Computed values

1. NiSi₂ (#225), CaF2-type, under uniaxial tensile stress along [100]: r2SCAN transverse strain along [010] at 15% tensile strain -4.7 %, transverse strain along [010] at 17.5% tensile strain -5.3 %, transverse strain along [010] at 20% tensile strain -5.9 %, transverse strain along [010] at 22.5% tensile strain -6.4 %, transverse strain along [010] at 25% tensile strain -6.9 %, transverse strain along [010] at 27.5% tensile strain -7.4 %
2. Hf (#194), vacancy-mediated rhodium diffusion, on the Hf sublattice, in a pair with one Hf vacancy: RPBE on r²SCAN geometries (remark: not checked against measurements) migration barrier within the (001) plane 0.69 eV, upper bound on the 3D migration barrier 0.73 eV, highest transition-state energy among the impurity hops, referenced to the ground-state impurity–vacancy complex 0.69 eV, solute–vacancy binding energy (positive = attractive) 0.13 eV
3. the gas-phase dissociative ionization e⁻ + Y(OH)(OEt)2 → Y(OEt)2⁺ + OH + 2 e⁻: CCSD(T)//ωB97X-D3(BJ) (remark: not checked against measurements) thermochemical threshold at 0 K 10.73 eV
4. elementary step Si₂H₆(ads) + I(ads) → SiH₃SiH₂(ads) + HI(ads) on Si-terminated NbSi₂(10-12) at a precoverage of 5.2 I nm⁻², supercell area of 1.53 nm²: harmonic transition-state theory on rev-vdW-DF2 (remark: this method missed its lab check on clean surfaces' barriers; the layer rearranges into a higher form than its reference, and a lower one may exist; the barrier may be too high, as the path starts above the reactants' lowest state) log10(k_rev/s⁻¹) at 300 °C, per site at unit coverages -10.5
5. one H guest atom on suspended monolayer graphene with a V_2 vacancy in which the 4 rim carbons are replaced by N: r²SCAN+rVV10 (remark: r2SCAN+rVV10 missed the one such barrier measured; the atom falls into the opening, which then holds it; leaving the opening costs more) sheet-crossing barrier E_b referenced to the landing site 0.00 eV
6. Ru monomer at a close-packed step on V(110): transition-state theory on PBEsol (remark: the same calculation in r2SCAN+rVV10 missed its lab check on barriers) per-path rate constant for hopping along the foot of the step at 25 °C 3.2e+06 s⁻¹, per-path rate constant for hopping along the foot of the step at 100 °C 5e+07 s⁻¹, per-path rate constant for hopping along the foot of the step at 250 °C 1.1e+09 s⁻¹, per-path rate constant for hopping along the foot of the step at 400 °C 6.2e+09 s⁻¹
7. a-InGaZnO (In:Ga:Zn = 1:3:6), O atom (bonded to 2 Ga and 1 Zn; 1.85 Å from the defect) at interstitial H (charge +1; as a hydroxyl; nearest metals Zn at 2.4 Å, Zn at 2.4 Å, Zn at 2.5 Å, In at 2.8 Å and Ga at 2.8 Å): LAK on r²SCAN geometries (remark: such values missed their lab check; a learned potential made the glass; includes a lasting rearrangement of the glass) ¹⁷O QCC (C_Q) 3.45 MHz
8. hydroxylated m-HfO₂(-111), OH_t = 2.3 nm⁻² and OH_br = 2.3 nm⁻² (t = terminal, br = bridging), reaction O-H* + Mn(EtCp)2 → O-Mn(EtCp)* + EtCpH (first ligand exchange), 1.31 nm² supercell: r²SCAN+rVV10 (remark: crowded by its periodic images; the gas's spin state is unsure) zero-point vibrational energy (ZPVE) correction to the TS energy, relative to the separated reactants -0.13 eV